rutile GeO2 [P42/mnm], Al on Ge's site next to a vacancy of O, charge 0, spin 1/2, about C2v symmetry, nucleus: Ge with 6 O at 1.87 to 1.91 Å, 3.42 Å from the atom with the most spin, mean of 4 alike by PBEsol on HSE06 geometries (remark: this charge is never the stable one) -> quadrupole coupling eQVzz/h of ⁷³Ge 14.5 MHz, net spin on the atom (in its Voronoi cell) 0.006 electrons